Formula	Symmetry	Case	Method	Remark	Result
In6PAs5	C222	+1% biaxial strain in the (100) plane	SOGGA11	-	E_strained − E_unstrained 0.829 meV atom⁻¹; avg. in-plane stress (+ = tension) 0.494 GPa
PbHg₂SeTe₂	P3m1	P = 2 GPa	r2SCAN	-	calculated electronic band gap 0.00 eV
B₃AlAs₄	Amm2	-	PET-OMat-S (machine-learned potential)	-	cell volume per atom 16.4 Å3/atom
FeCoPtMn₅	Pmm2	cell parameters taken from FeCoPtNi₅	PBEsol+DMFT	-	maximum PM-phase persistent d-shell moment 1.989 μ_B; largest instantaneous d-shell moment m_inst 2.733 μ_B; quasiparticle mass enhancement 2.772
SrPbMo₂O₈	I-4	-	MACE-MPA-0 (machine-learned potential)	-	polycrystalline shear modulus in the Voigt-Reuss-Hill approximation 25.46 GPa; Young's modulus E in the Hill approximation 67.87 GPa; elastic stiffness constant C11 103.5 GPa; elastic stiffness constant C12 56.84 GPa; elastic stiffness constant C13 49.11 GPa; elastic stiffness constant C33 94.02 GPa
Rh₂Co₃PtAl₂	Pmmm	-	r2SCAN	-	D(E) averaged from about 0.2 eV below to about 0.2 eV above EF 0.450 states/eV per atom; spin polarization near the Fermi level -50.58 %; maximum local spin moment 1.998 μ_B
Ba4W2SO7	C2/m	-	r2SCAN	-	average distance from the W site to its 6 nearest neighbors 2.085 Å
Cu2Cr3NbS8	R-3m	-	HSE12	doubtful	calculated electronic band gap 0.30 eV